SevenNet-0 (machine-learned potential) run on Y6In2CN in P4/mmm finished: G_H = 32.91 GPa, Young's modulus E in the Hill approximation = 85.91 GPa, elastic tensor component C11 = 132.9 GPa, elastic tensor component C12 = 46.10 GPa, elastic tensor component C13 = 44.66 GPa, elastic tensor component C33 = 125.1 GPa
SevenNet-0 (machine-learned potential) run on AuInTeSe in P4mm finished: ΔH_f = -0.18 eV atom⁻¹
r²SCAN run on Co₆LiZnGa₄ in I4/mmm finished: volume = 11.3 Å^3/atom
r²SCAN run on La2FeCoO6 in R-3, -0.75% uniaxial strain along [0001] finished: mean ε_trans = 0.204 %